Computed values

Q: What does rVV10 give for monoclinic BiSb3S4Te2 (Pm) (remark: doubtful: the cell and its end members may not have kept one structure)?
A: The mixing energy relative to Bi2S2Te and Sb2S2Te in the R-3m structure is -5.649 meV atom⁻¹.